First-principles data

BaZnAsF (space group P4/nmm), neutral Zn vacancy, 32-atom cell / r2SCAN / mean outward NN displacement Δr around the defect: -0.006 Å / largest atomic shift in the host crystal: 0.095 Å
HfTi$_{2}$ (space group P$\bar{3}$m1), neutral Ti antisite on the Hf site, calculated in a cell of 24 atoms / PBEsol / mean outward NN displacement Δr around the defect: -0.021 Å / largest atomic shift in the host crystal: 0.043 Å
WMoS$_{2}$Te$_{2}$ (space group P3m1), neutral vacancy on the W sublattice, calculated in a cell of 24 atoms / rev-vdW-DF2 / mean outward NN displacement Δr around the defect: -0.014 Å / largest atomic shift in the host crystal: 0.335 Å
Li$_{3}$Au (space group Fm$\bar{3}$m), neutral Au antisite on the Li site (next to 8 Li), calculated in a cell of 32 atoms / PBEsol / mean outward NN displacement Δr around the defect: -0.061 Å / largest atomic shift in the host crystal: 0.061 Å
Mg$_{2}$Cd$_{2}$STe$_{3}$ (space group Pmm2), neutral vacancy on the S sublattice, calculated in a cell of 32 atoms / r2SCAN / mean outward NN displacement Δr around the defect: -0.217 Å / largest atomic shift in the host crystal: 0.762 Å
VSeS (space group P$\bar{6}$m2), neutral vacancy on the Se sublattice (site 2 of 2), calculated in a cell of 36 atoms / PBE+D3(BJ) / mean outward NN displacement Δr around the defect: 0.450 Å / largest atomic shift in the host crystal: 1.571 Å
TaWMo$_{3}$P$_{5}$ (space group P3m1), neutral Mo antisite on the P site (site 4 of 5), calculated in a cell of 30 atoms / LDA / mean outward NN displacement Δr around the defect: 0.134 Å / largest atomic shift in the host crystal: 0.353 Å
CdZnP$_{2}$S$_{6}$ (space group C2), neutral vacancy on the P sublattice, calculated in a cell of 30 atoms / PBE+D3(BJ) / mean outward NN displacement Δr around the defect: -0.384 Å / largest atomic shift in the host crystal: 1.678 Å
ZrSi2 (space group Cmcm), neutral Si vacancy (next to 2 Si and 6 Zr), 30-atom cell / r2SCAN / mean outward NN displacement Δr around the defect: -0.043 Å / largest atomic shift in the host crystal: 0.266 Å
TiHfCN (space group R3m), neutral vacancy on the N sublattice, calculated in a cell of 28 atoms / PBE / mean outward NN displacement Δr around the defect: 0.075 Å / largest atomic shift in the host crystal: 0.111 Å
Ba2BiTaO6 (space group I4/m), neutral Ba vacancy, 30-atom cell / PBE / mean outward NN displacement Δr around the defect: 0.138 Å / largest atomic shift in the host crystal: 0.599 Å
YCo$_{2}$Ge$_{2}$ (space group I4/mmm), neutral vacancy on the Y sublattice, calculated in a cell of 25 atoms / PBEsol / mean outward NN displacement Δr around the defect: -0.002 Å / largest atomic shift in the host crystal: 0.070 Å
InGaAs2 (space group P3m1), neutral Ga-on-As antisite (next to 4 In), 32-atom cell / PBEsol / mean outward NN displacement Δr around the defect: -0.015 Å / largest atomic shift in the host crystal: 0.094 Å
defect chalcopyrite zinc indium selenide, neutral vacancy on the In sublattice (site 1 of 2), calculated in a cell of 35 atoms / PBEsol / mean outward NN displacement Δr around the defect: -0.539 Å / largest atomic shift in the host crystal: 1.369 Å
InGa$_{3}$Se$_{3}$S (space group P3m1), neutral Se antisite on the S site, calculated in a cell of 32 atoms / PBE+D3(BJ) / mean outward NN displacement Δr around the defect: 0.041 Å / largest atomic shift in the host crystal: 0.041 Å
Sn$_{2}$Ge$_{3}$SiN$_{8}$ (space group Cm), neutral vacancy on the N sublattice (site 6 of 6), calculated in a cell of 28 atoms / PBEsol / mean outward NN displacement Δr around the defect: 0.047 Å / largest atomic shift in the host crystal: 0.244 Å
ZrNbCN (space group R3m), neutral C antisite on the N site, calculated in a cell of 28 atoms / r2SCAN / mean outward NN displacement Δr around the defect: -0.035 Å / largest atomic shift in the host crystal: 0.056 Å
Ti$_{2}$TaVSi$_{4}$ (space group Pmm2), neutral vacancy on the Ta sublattice, calculated in a cell of 32 atoms / PBE / mean outward NN displacement Δr around the defect: -0.032 Å / largest atomic shift in the host crystal: 0.347 Å
Cd$_{5}$S$_{3}$Se$_{2}$ (space group R3m), neutral vacancy on the Cd sublattice (site 5 of 5), calculated in a cell of 30 atoms / PBE / mean outward NN displacement Δr around the defect: -0.050 Å / largest atomic shift in the host crystal: 0.209 Å
silica (SiO$_{2}$) (space group C2), neutral vacancy on the Si sublattice (site 1 of 2), calculated in a cell of 36 atoms / PBEsol / mean outward NN displacement Δr around the defect: -0.162 Å / largest atomic shift in the host crystal: 0.942 Å
WMoAl$_{10}$ (space group P312), neutral vacancy on the Al sublattice (site 2 of 5), calculated in a cell of 36 atoms / PBE / mean outward NN displacement Δr around the defect: -0.040 Å / largest atomic shift in the host crystal: 0.137 Å
AuBe5-type ZrCu$_{5}$, neutral vacancy on the Cu sublattice (16-fold site), calculated in a cell of 24 atoms / PBEsol / mean outward NN displacement Δr around the defect: 0.004 Å / largest atomic shift in the host crystal: 0.025 Å
RbKAl$_{2}$F$_{8}$ (space group Cmmm), neutral vacancy on the Al sublattice, calculated in a cell of 24 atoms / PBEsol / mean outward NN displacement Δr around the defect: 0.016 Å / largest atomic shift in the host crystal: 1.253 Å
LaTiGe$_{2}$ (space group Cmcm), neutral vacancy on the Ti sublattice, calculated in a cell of 32 atoms / PBEsol / mean outward NN displacement Δr around the defect: -0.041 Å / largest atomic shift in the host crystal: 0.053 Å